* Zn2SeTe (space group P-4m2, #115): DFT (LDA) V/N 24.0 Å³/atom
* Ba4PC (space group P2/m, #10): DFT-PBEsol average DOS within approximately ±0.2 eV of the Fermi level 0.704 states/eV per atom, Hill-averaged shear modulus GH 4.61 GPa, Hill-averaged Young's modulus 12.08 GPa, isotropic Poisson ratio (VRH) 0.310, aggregate compressional wave velocity VP 2.085 km s⁻¹, speed of sound (shear waves, polycrystal) 1.094 km s⁻¹
* Sc2Ge (space group P-3m1, #164): optPBE-vdW V/N 25.3 Å³/atom
* CdGa4Bi4Se (space group R3m, #160): DFT (r2SCAN) D_calc 6.897 g/cm^3, nearest-neighbor distance averaged over all atoms 2.683 Å, unit-cell parameter a 4.468 Å, unit-cell parameter c 54.58 Å, Se-site bond distance averaged over the first neighbor shell 2.461 Å
* Ga3As2Sb (space group P3m1): PET-OMAD-S (machine-learned potential) bulk modulus K 56 GPa
* LiHSe (space group Cc), -0.8% uniaxial strain along [001]: MS1 V/N 18.3 Å³/atom
* BaB2HfO6 (space group R-3c, #167): DFT-PBEsol formation energy -3.02 eV atom⁻¹
* Ag6InSn (space group Fm-3m, #225): DFT-PBEsol electron-phonon resistivity at 300 K 6.8 uOhm cm